First-principles data

| Compound | Space group | System | Functional | Remark | Energy of substitution [eV] |
|---|---|---|---|---|---|
| chalcopyrite CuAlSe2 | I-42d | Ag substituting for Al, 1 in 8 | HSE06 | doubtful: it includes the strain energy of another functional's geometry | 3.44 |
| Pd8AuSn2 | P-1 | In substituting for Sn, 1 in 6 | MACE-MPA-0 (machine-learned potential) | - | 0.14 |
| InGa3Sb4 | Pm | Si substituting for Ga (site 2 of 3), 1 in 12 | r2SCAN+SOC | doubtful: it includes the strain energy of another functional's geometry | 1.42 |
| CrV2S4 | P-1 | vanadium-site Zr (Zr_V), site fraction 1/8 | PBEsol | - | -0.57 |
| B-Nb2O5 | - | Nb-site Al (AlNb), site fraction 1/8 | PBEsol | - | 4.62 |
| BaLa2ZnO5 | I4/mcm | Ba-site Pb (PbBa), site fraction 1/4 | HSE06 | - | 4.14 |
| Sr2SnO4 | Cmce | Sn-site Ga (GaSn), site fraction 1/4 | AM05 | doubtful: it includes the strain energy of another functional's geometry | 1.64 |
| Ti4RuAlN2 | P-6m2 | Ru-site Sn (SnRu), site fraction 1/4 | PET-OMat-S (machine-learned potential) | - | 0.09 |
| Ca5SbP2 | Fmmm | P-site C (CP), site fraction 1/8 | SCAN+rVV10 | doubtful: it includes the strain energy of another functional's geometry | 4.27 |
| Sr5Al6 | P-6m2 | Sr-site Ba (BaSr) (14-fold site), site fraction 1/20 | r2SCAN+SOC | - | 0.10 |
| Sc3MnS6 | R3 | Sc-site Hf (HfSc) (site 1 of 3), site fraction 1/9 | MACE-MPA-0 (machine-learned potential) | - | 0.03 |
| Ga3AlAs2Sb2 | P1 | Ge substituting for Ga (site 2 of 3), 1 in 12 | r2SCAN | - | 1.25 |
| double perovskite La2ZnTiO6 | - | La-site Hf (HfLa), site fraction 1/8 | PBEsol | doubtful: two programs disagree under PBEsol | 2.12 |
| SnSi3 | P3m1 | Sn-site As (AsSn) (site 2 of 2), site fraction 1/8 | AM05 | doubtful: it includes the strain energy of another functional's geometry | 0.03 |
| Pb8S7Se | Cmmm | S-site Cl (ClS) (site 2 of 3), site fraction 1/14 | HSE06 | doubtful | -0.03 |
| Ti5Si3 | P63/mcm | Rh substituting for Ti (8-fold site), 1 in 20 | mBEEF | doubtful: it includes the strain energy of another functional's geometry | -0.08 |
| EuNiSi2 | Cmcm | Sr substituting for Eu, 1 in 8 | PBEsol | not the ground state | 0.90 |
| wolframite InNbO4 | - | Nb-site Cd (CdNb), site fraction 1/4 | mBEEF | doubtful: it includes the strain energy of another functional's geometry | 11.78 |
| TiCoSi | P-62m | Ti-site Hf (HfTi), site fraction 1/9 | optPBE-vdW | doubtful: it includes the strain energy of another functional's geometry | 0.07 |
| BaRh2Zn2 | I4/mmm | Ba-site Sr (SrBa), site fraction 1/5 | r2SCAN+SOC | doubtful: it includes the strain energy of another functional's geometry | -0.22 |
| KNaS | Pnma | S-site Br (BrS), site fraction 1/8 | SOGGA | - | 0.76 |
| CrB-type ScSi | Cmcm | Ir substituting for Si, 1 in 14 | AM05 | doubtful: it includes the strain energy of another functional's geometry | 0.58 |
| Sn3PtSSe7 | P1 | Se-site Cl (ClSe) (site 7 of 7), site fraction 1/14 | rev-vdW-DF2 | - | -0.81 |
| TaNbCo | Fmmm | Ir substituting for Co, 1 in 12 | r2SCAN | - | -0.91 |